Computed values

HSE06 gives the point defect Ba_La in La2Pt3GaSi4 (space group C222) (1 in every 6 substituted) a substitution energy of 1.91 eV. r2SCAN gives the neutral point defect B_Mn in SrB2MnO6 (space group R-3) (40-atom supercell) a mean outward shift of the defect site's first shell of neighbours of 0.095 Å and a largest shift of a host atom of 0.403 Å. r2SCAN gives Rb5RaK4Cu2Sb4 (space group Cm) (intermediate defect pair) (remark: doubtful: the moment doesn't fit the electron count, so bands are partly filled on this k-mesh) a net spin moment of the cell of 1.415 μB and a largest spin moment on one atom of 0.054 μB. r2SCAN+SOC predicts that Pb substituting for Si (site 1 of 4) in Si2CGe (space group Pmc21) (1 in 16) (remark: doubtful: it includes the strain energy of another functional's geometry) has a substitution energy of 2.19 eV. rev-vdW-DF2 predicts that TaWSe3Te (space group P-6m2) has a density of states within about 0.4 eV of the Fermi level of 0.465 states/eV per atom. PBEsol predicts that SrInGaS4 (space group I222) has a volume of 24.0 Å³/atom. r2SCAN predicts that a 2D sheet of AgGaP2S6 (space group C2) (2-layer slab) has an electron effective mass of 0.43 m_e. DD-r2SCANH predicts that the point defect Br_O in AgNCO (space group P21/m) (1 in every 8 substituted) has a calculated widest gap near the Fermi level of 2.686 eV, a calculated gap between filled and empty levels of 1.277 eV, a net spin moment of the cell of 0.998 μB and a largest spin moment on one atom of 0.272 μB. HSEsol predicts that CaHfN2 (space group R-3m) has a calculated widest gap near the Fermi level of 1.321 eV and a calculated gap between filled and empty levels of 1.321 eV. PBEsol predicts that the (100) surface of Zn2Ge3O8 (space group C2/m) (9.6 Å film) has an electron affinity of 4.00 eV. PET-OMAD-S (machine-learned potential) predicts that ordered Mg0.2Cd0.2Hg0.6S (space group R3m) has a formation energy of -0.52 eV/atom. HSE06 predicts that the (0001) surface of WCuAl (space group P3112) (10.6 Å film) has a calculated band gap of 0.00 eV. PBEsol predicts that the (010) surface plane of BeHgS2 (space group Pmn21) (thickness t = 7.6 Å) has a calculated smallest direct gap of 1.429 eV. PBEsol predicts that the (100) surface of TaMo3 (space group P4/nmm) (9.5 Å film) has a work function of 4.09 eV. rev-vdW-DF2 gives the (11-20) surface plane of SrHSBr (space group P63mc) (thickness t = 7.0 Å) (remark: doubtful: it includes the strain energy of another functional's geometry) a surface energy of 0.42 J/m2. r2SCAN+SOC predicts that the (11-20) surface of BaGeAs (space group P-6m2) (4.6 Å film) (remark: doubtful: it includes the strain energy of another functional's geometry) has a surface energy of 0.39 J/m2. vdW-DF-C09 gives the neutral point defect V_Zn in SrZn2F6 (space group C2/m) (36-atom supercell, referenced to the pure elements) a formation energy of 8.00 eV. r2SCAN+D4 gives Ca3Ag2Zn7 (space group C2/m) a density of states within about 0.4 eV of the Fermi level of 0.424 states/eV per atom. PBEsol gives AlB2As2Sb (space group P3m1) a bulk modulus of 95 GPa. HSE06 gives Ti2MnSe3S3 (space group Cm) a magnetic moment of 0.33 μB/atom. WC gives Ti5V3N2 (space group I4/mmm) a calculated band gap of 0.00 eV. PBEsol predicts that the neutral point defect V_Y in YCuSi (space group P63/mmc) (24-atom supercell, referenced to the pure elements) has a formation energy of 4.65 eV. PBEsol predicts that the (100) surface of Fe2Pd8Sb (space group C2/m) (13.3 Å film) has a density of states within about 0.2 eV of the Fermi level of 0.668 states/eV per atom, a spin polarisation near the Fermi level of -44.45 % and a largest spin moment on one atom of 3.361 μB. PBEsol predicts that the point defect Mn_Cu in Cu2ZnSnS4 (space group I-42m) (1 in every 8 substituted) (remark: doubtful: the moment doesn't fit the electron count, so bands are partly filled on this k-mesh) has a net spin moment of the cell of 4.441 μB and a largest spin moment on one atom of 3.935 μB. HSE06 predicts that Tl2HgBr4 (space group C2/m) has a calculated smallest direct gap of 2.918 eV. r2SCAN gives La3Pt2NiIn3 (space group P-62m) a volume of 23.5 Å³/atom. HSE06 gives the (110) surface plane of Ga2GeSe (space group I-42d) (thickness t = 6.1 Å) a calculated smallest direct gap of 0.842 eV. BEEF-vdW predicts that MgTiCuIn (space group P4mm) (remark: doubtful: it includes the strain energy of another functional's geometry) has a formation energy of -0.06 eV/atom. WC gives Sr2Ta2O7 (space group C2/m) (remark: doubtful: it includes the strain energy of another functional's geometry) a formation energy of -3.11 eV/atom. Stillinger-Weber (force field) gives ordered Cd0.8Hg0.2S0.8Te0.2 (space group Imm2) a volume of 26.5 Å³/atom. DD-r2SCANH gives a neutral K vacancy (next to 3 As, 3 K and 3 Rb) in RbK5As2 (space group P3m1) (24-atom cell) a net spin moment of the cell of 1 μB. MACE-MPA-0 (machine-learned potential) predicts that ordered Mg1.5Zn0.25Cd0.25IrSi (space group Cm) has a volume of 16.6 Å³/atom.